DFT results

Formula; System; Theory; Remark; Lower limit of log10 of the uptake rate on Cu(111) over that on Al2O3 (350 °C); Upper limit of log10 of the uptake rate on Cu(111) over that on Al2O3 (350 °C)
clean Cu(111) vs. amorphous Al₂O₃ with 7.2 OH/nm²; "initial uptake of trimethylaluminium after the inhibitor acetic acid (100 Pa; a layer with a one-molecule gap in each cell wherever it stays), precursor at 10 Pa"; transition-state theory on rev-vdW-DF2//r2SCAN+rVV10 (no better than guessing on published processes); "this method missed its lab check on sticking probabilities; first steps on ideal surfaces, not a film's selectivity; one patch of a glass that a learned potential made; the limits are for a further step that takes 1 s or no time; the slab has a lower form; this approach missed its lab check on selectivity; uptake on Al2O3 is rough; uptake on Cu(111) is rough"; -2.4; 3.7